Calculated properties

formula & symmetry & functional & remark & wavenumber of the lowest-lying optical phonon at the Brillouin zone centre (negative if imaginary) [1/cm] \\
\hline
AlPN$_{2}$ & R3m & GGA-PBEsol & doubtful & -63.58 \\